{"compound": "wurtzite GaN", "space_group": "P63mc", "system": "B on Ga's site next to Mn on Ga's site, charge -1, C1 symmetry", "method": "HSE06 at r2SCAN's lattice", "length of the shortest B–N bond at the defect center [angstrom]": 1.588}
{"compound": "amorphous Ga-Zn oxide (Ga:Zn = 1:2)", "system": "O atom (neighbours Zn at 1.88 Å (which has 4 O), Zn at 1.91 Å (3 O), Zn at 1.93 Å (4 O)), defect-free, quenched sample 4, 1 eV broadening, energy scale calibrated to ZnO's measured peak", "method": "LAK with a full core hole on r2SCAN geometries", "remark": "such values missed their lab check; a learned potential made the glass", "O K-edge absorption onset at a cross section of 0.25 Mb [eV]": 531.65, "intensity-weighted mean energy of the O K-edge absorption (528–548 eV) [eV]": 538.35, "oxygen K-edge absorption peak energy (1st of 4 peaks) [eV]": 533.8, "position of the 2nd of 4 oxygen K-edge absorption peaks [eV]": 541.9, "hν at O K-edge XAS peak 3 of 4 [eV]": 544.1, "O K-edge XANES peak energy (peak 4 of 4) [eV]": 546.9}
{"compound": "Mo", "space_group": "Im-3m, No. 229", "system": "Ta_Mo + O_i defect complex, supercell of 108 sites, pair distance 1.94 Å, 3 shared host neighbours, O with 4 neighbouring Mo", "method": "PBEsol on rescaled r2SCAN geometries", "remark": "not checked against measurements", "pair binding energy (positive when binding is favorable) [eV]": -0.013}
{"compound": "interstitial H in amorphous In-Ga-Sn-Zn oxide (In:Ga:Sn:Zn = 2:1:1:2)", "system": "average over sites", "method": "HSE06 (relaxed in HSE06)", "remark": "a learned potential made the glass; not checked against measurements", "lowest single-step proton hopping barrier between O atoms, charge state +1 [eV]": 0.76}
{"compound": "metathesis reaction MoO₂F₂ + BCl₃ → MoO₂ClF + BCl₂F in the gas phase", "method": "transition-state theory with Eckart tunneling on ωB97M-V//ωB97X-D3(BJ)", "remark": "not checked against measurements", "log10 k at 100 °C (high-pressure limit, k in cm³ molecule⁻¹ s⁻¹)": -16.3, "log10 k at 200 °C (high-pressure limit, k in cm³ molecule⁻¹ s⁻¹)": -15.9, "log10 k at 300 °C (high-pressure limit, k in cm³ molecule⁻¹ s⁻¹)": -15.6, "log10 k at 400 °C (high-pressure limit, k in cm³ molecule⁻¹ s⁻¹)": -15.4}
{"compound": "β-Si₃N₄", "system": "P at the Si position adjacent to P at the Si position, overall spin moment 0 μB when the defect charge is 0, 1 μB when it is -1", "method": "HISS", "remark": "it has rearranged away from the named sites; one charge is never the lowest (negative U); such values missed their lab check", "lattice relaxation energy in charge state 0, starting from the relaxed structure of charge state -1 [eV]": 2.36, "electron–phonon coupling strength (Huang–Rhys factor) in charge state 0, from the geometry of charge state -1": 31, "effective phonon energy ħΩ in charge state 0, along the 0/-1 configuration coordinate [meV]": 72, "effective phonon energy ħΩ in charge state -1, along the 0/-1 configuration coordinate [meV]": 37, "PL FWHM (0 K, hole capture, initial charge -1) [eV]": 0.67}
{"compound": "Ge at the coincidence interface of Mo(110) with Si-terminated 3C-SiC(111)", "system": "substituting on the most compressed Mo site, one solute atom per 0.84 nm², matched at 6:5 surface cells, rotated by 19.5°, SiC strained by 2.3% and 0.2%", "method": "DFT (r2SCAN)", "remark": "not checked against measurements; an idealized interface, with no sites tried inside the SiC", "impurity segregation energy with respect to the substitutional position in bulk Mo (negative = attractive) [eV]": -0.10}
{"compound": "fluorinated α-Al₂O₃(0001) with 10.2 F/nm²", "system": "reaction Al(OiPr)2* + F* + iPrOH(g) → Al(OiPr)3* + HF(g) at a top Al atom (originally bonded to 3 F and 3 O), reconstructed surface, 1.37 nm² cell", "method": "rev-vdW-DF2//r2SCAN+rVV10", "remark": "not checked against measurements; the surface has many rebuilt forms, and lower ones may exist", "reaction energy of the ligand's uptake [eV]": 0.09}
{"compound": "Si", "system": "Na interstitial adjacent to Au on a lattice site, N↑ − N↓ equivalent to 0 μB at q = 0 and 1 μB at q = -1, higher-lying local minimum at q = 0", "method": "HISS", "remark": "the spin is unsure; a lower electronic state was found; such values missed their lab check", "lattice relaxation energy in charge state 0, starting from the relaxed structure of charge state -1 [eV]": 0.22, "electron–phonon coupling strength (Huang–Rhys factor) in charge state 0, from the geometry of charge state -1": 12, "effective phonon energy ħΩ in charge state 0, along the 0/-1 configuration coordinate [meV]": 18, "lattice relaxation energy in charge state -1, starting from the relaxed structure of charge state 0 [eV]": 0.14, "electron–phonon coupling strength (Huang–Rhys factor) in charge state -1, from the geometry of charge state 0": 9.7, "effective phonon energy ħΩ in charge state -1, along the 0/-1 configuration coordinate [meV]": 15}
{"compound": "bare TiN(100)", "system": "Si atom (in SiH3; bonded to 3 H, and to 2 Ti of the surface) of the adsorbed product of the step SiH4 → SiH3* + H*, coverage 0.86 per nm²", "method": "RPBE ΔSCF on r2SCAN+rVV10 geometries", "remark": "its lab check passed, but had no case like this; the program warned about the relaxation's electronic state; the product may have lower forms", "Si 2p3/2 core-level binding energy (CLBE, Fermi-level reference, aligned to one measured peak) [eV]": 99.70}
{"compound": "Ga-Zn-O in the amorphous phase (Ga:Zn at. ratio 1:1)", "system": "Ga atom (bonded to 4 O; 3.66 Å from the defect) at interstitial H (charge -1; as a hydroxyl; nearest metals Zn at 2.2 Å, Ga at 2.5 Å, Zn at 2.5 Å, Zn at 2.7 Å and Ga at 3.0 Å)", "method": "DFT (r2SCAN)", "remark": "not checked against measurements; a learned potential made the glass; metals trap two of the electrons; without the cell's charged background, about 0.2 eV higher per unit of positive charge; with the core hole its sign may differ", "initial-state contribution to the Ga 1s binding energy shift from the average over Ga atoms in the defect-free film [eV]": 0.01, "initial-state gallium 1s core-electron binding energy minus that of the same atom without the defect [eV]": 0.00}
{"compound": "Pd in place of one Si atom 1.9 Å below the Si-terminated TaSi2(10-12) surface", "method": "rev-vdW-DF2", "remark": "this method missed its lab check on pure metals", "E_f(Pd_Si) with respect to solid Pd and Si [eV]": 1.03, "segregation energy E_seg with respect to the same type of site at a depth of 4.2 Å (negative if this site is favoured) [eV]": -0.16}
{"compound": "Ga(C₂H₅)(NH₂)₂ + NH₃ → Ga(NH₂)₃ + C₂H₆ (gas-phase protonolysis)", "method": "ωB97X-D3(BJ)", "length of the reacting Ga–C bond in the first reactant [angstrom]": 1.96, "Mayer's bond order for the reacting gallium-carbon bond in the first-listed reactant": 1.03, "Hirshfeld atomic charge on gallium in reactant 1 [e]": 0.52, "length of the reacting H–N bond in the second reactant [angstrom]": 1.01, "Mayer bond order of the second reactant's reacting hydrogen–nitrogen bond": 1.00}
{"compound": "oxygen-vacancy–hydrogen complex near the interface of a-Al₂O₃-capped β-Ga₂O₃(-201)", "system": "site 3.3 Å deep in the β-Ga₂O₃ layer from interface 1", "method": "DFT (r2SCAN)", "remark": "one site in one model; not checked against measurements", "passivation reaction energy (negative if exothermic) exchanging atoms with H2 molecules (Fermi level at mid-gap of β-Ga2O3) [eV]": -0.52}
{"compound": "gaseous SnF4(C2H4)", "system": "name: (ethylene)tetrafluorotin", "method": "binary-encounter-Bethe (BEB) theory on G0W0 levels//ωB97X-D3(BJ)", "remark": "not checked against measurements", "Maxwellian electron-impact ionization rate coefficient at Te = 2 eV [m³/s]": 5.9e-17, "Maxwellian electron-impact ionization rate coefficient at Te = 3 eV [m³/s]": 8.3e-16, "Maxwellian electron-impact ionization rate coefficient at Te = 5 eV [m³/s]": 8.4e-15, "Maxwellian electron-impact ionization rate coefficient at Te = 10 eV [m³/s]": 6.1e-14}
{"compound": "SiH₃ on ruthenium(10-15) with a Me-amd precoverage of 2.4 per nm²", "system": "1.69 nm² cell, Me-amd: N,N'-dimethylacetamidinate", "method": "r2SCAN+rVV10//rev-vdW-DF2", "remark": "the same calculation in rev-vdW-DF2 missed its lab check on clean surfaces; an adsorbed state may be short-lived", "E_f (vs. SiH₄(g), H₂(g)) [eV]": -2.59}
{"compound": "bare Ag(111) surface", "system": "ordered monolayer of the sulfonic acid C4H10O3S (R-SO3H → RSO3* + ½ H2, R = butyl), molecular coverage 3.47 nm⁻², 1 per periodic cell", "method": "optB88-vdW on rev-vdW-DF2 geometries", "remark": "not checked against measurements; noisy by about 0.05 eV", "WF of the uncoated surface [eV]": 4.82}
{"compound": "AlH₂* + NiCl₂* → AlH₂Cl* + NiCl* on NiAl(100) (Al termination)", "method": "rev-vdW-DF2", "remark": "this method missed its lab check", "E_act vs. separately adsorbed reactants [eV]": 0.38}
{"compound": "F on Al₃Ti(110), Al-terminated and precovered with 15.0 F adatoms/nm²", "system": "surface cell area 1.4 nm²", "method": "optB88-vdW//rev-vdW-DF2", "remark": "the same calculation in rev-vdW-DF2 missed its lab check on clean surfaces; the surface itself rearranges; the layer rearranges into a higher form than its reference, and a lower one may exist; an adsorbed state may be short-lived; the layer has a lower arrangement that the search missed; may include a further rebuilding of the surface", "adsorption energy E_ads (negative = bound) [eV]": -5.32, "change in adsorption energy relative to the clean surface (positive = weaker binding) [eV]": 0.08}
{"compound": "interstitial O₂ in amorphous In-Zn-O (In:Zn = 1:1)", "system": "at a site beside a void where it rests at charge 0 as a triplet O2 molecule, with O bonded to no metal, and O bonded to In at 2.41 Å, In at 2.62 Å, Fermi level at the conduction band minimum, against O2 gas", "method": "hybrid DFT (HSE06)", "remark": "a learned potential made the glass; not checked against measurements, and a related check on crystals missed; without dispersion; one site in one model", "formation energy at charge 0 [eV]": 1.41, "formation energy at charge -1 [eV]": 0.57, "formation energy at charge -2 [eV]": 0.62}
{"compound": "Ga7AlAs8", "space_group": "F-43m", "system": "Sb on Al's site, an ordered alloy", "method": "hybrid DFT (HSE06)", "remark": "a further charge may be stable", "maximum stable charge state [e]": 2, "q_min (lowest stable charge state) [e]": 0.00}
{"compound": "alpha-quartz SiO2", "space_group": "P3221", "system": "Sn on Si's site next to interstitial Li, in its lowest form at each charge", "method": "DD-r2SCAN", "remark": "not checked against measurements", "lowest principal value of the defect elastic dipole, q = +1, Fermi energy at the valence-band maximum (expansion positive) [eV]": 0.7, "second-largest principal value of the elastic dipole tensor Pij at q = +1 with the Fermi level at the valence band edge (positive sign for expansion) [eV]": 1.4, "maximum eigenvalue of the elastic dipole tensor Pij for q = +1 and EF = E_VBM (positive = expansive) [eV]": 8.8}
{"compound": "Zn4SeS3", "space_group": "P-43m", "system": "Bi on S's site, an ordered alloy, in the growth that favours it most, with chemical potentials relative to the elements of 0 eV for Bi and -1.97 eV for S", "method": "r2SCAN with HSE06 band edges", "remark": "not checked against measurements", "E_form at the VBM (q = +2) [eV]": 0.45, "E_form at the VBM (q = +1) [eV]": 0.77, "E_form at the VBM (q = 0) [eV]": 1.93, "E_form at the VBM (q = -1) [eV]": 3.62, "energy of defect formation with the Fermi level at the gap centre [eV]": 1.93}
{"compound": "one Co adatom on the Cu(100) surface biaxially compressed by 3%", "method": "RPBE", "remark": "the same calculation in r2SCAN+rVV10 missed its lab check on metal adatoms", "adatom adsorption energy E_ads (gas-phase atom as zero, negative if bound) [eV]": -2.624}